- HfTi₂C₄ [Immm], on the lattice of HfTi2B4: DFT-r2SCAN electronic DOS in a window of about ±0.2 eV centered on the Fermi energy 0.396 states/eV per atom
- Cd2Zn5S5Se2 [R3m]: PET-OMat-S (machine-learned potential) isotropic shear modulus μ (Hill approximation) 25.97 GPa, polycrystalline Young's modulus (Hill) 67.97 GPa, C11 98.27 GPa, C12 39.83 GPa, C13 35.84 GPa, C33 113.4 GPa
- Sc₂Sn₃ [Immm]: PET-MAD-S 1.6 (machine-learned potential) (remark: without LO-TO splitting) ω_max(Γ) 233 cm-1
- Nb₄Ta₃Mo₂ [P3̄m1], at 6 GPa: r2SCAN+SOC volume 16.9 Å³/atom